Ru3Pt [Pm-3m], on the lattice of Fe3Pt by hybrid DFT (HSE06) (remark: without LO-TO splitting) => maximum zone-center phonon frequency (no LO-TO splitting) 200 cm⁻¹
SnHfO$_{4}$ [P2$_{1}$/c] by DFT (r2SCAN) (remark: without LO-TO splitting) => maximum zone-center phonon frequency (no LO-TO splitting) 788 cm⁻¹
IrScSi$_{3}$ [I4mm] by hybrid DFT (HSE06) (remark: without LO-TO splitting) => maximum zone-center phonon frequency (no LO-TO splitting) 463 cm⁻¹
NaIF2 [P63/mmc] by PET-MAD-S 1.6+D3(BJ) (machine-learned potential) (remark: without LO-TO splitting) => maximum zone-center phonon frequency (no LO-TO splitting) 476 cm⁻¹
Bi$_{3}$AuCu$_{2}$Ba$_{6}$ [Immm] by PET-MAD-S 1.6 (machine-learned potential) (remark: without LO-TO splitting) => maximum zone-center phonon frequency (no LO-TO splitting) 99 cm⁻¹
Pd$_{8}$TeS [P$\bar{4}$], -2.4% isotropic strain within the (001) plane by DFT-PBEsol (remark: without LO-TO splitting) => maximum zone-center phonon frequency (no LO-TO splitting) 293 cm⁻¹
InPd$_{7}$ [I4/mmm], uniaxial [100] strain of +1% by PET-MAD-S 1.6 (machine-learned potential) (remark: without LO-TO splitting) => maximum zone-center phonon frequency (no LO-TO splitting) 211 cm⁻¹
Ti$_{2}$SiGe$_{3}$ [P3m1], at the lattice parameters of Sn$_{2}$SiGe$_{3}$ by PET-MAD-S 1.6 (machine-learned potential) (remark: without LO-TO splitting) => maximum zone-center phonon frequency (no LO-TO splitting) 323 cm⁻¹
Zr$_{2}$BiNaO$_{6}$ [R3] by r²SCAN+D3(BJ)-ATM (remark: without LO-TO splitting) => maximum zone-center phonon frequency (no LO-TO splitting) 779 cm⁻¹
Al5N2P2As [R3m], -1% uniaxial strain along [1-100] by DFT-PBEsol (remark: without LO-TO splitting) => maximum zone-center phonon frequency (no LO-TO splitting) 699 cm⁻¹
CdSiF$_{6}$ [R$\bar{3}$], -1% isotropic strain within the (10$\bar{1}$0) plane by SevenNet-0 (machine-learned potential) (remark: without LO-TO splitting) => maximum zone-center phonon frequency (no LO-TO splitting) 678 cm⁻¹
SrBa$_{2}$As$_{2}$ [P$\bar{3}$m1], -1.5% isotropic strain within the (0001) plane by DFT (r2SCAN) (remark: without LO-TO splitting) => maximum zone-center phonon frequency (no LO-TO splitting) 150 cm⁻¹